Simulation summary

With GGA-PBEsol, we obtain for SnGe3Se4 (space group Cm) a mean bond length at the Se site for 6-fold coordination of 2.849 angstrom.
With GGA-PBEsol, we obtain for Ge2SSe (space group Cm) a mean bond length at the Se site for 6-fold coordination of 2.780 angstrom.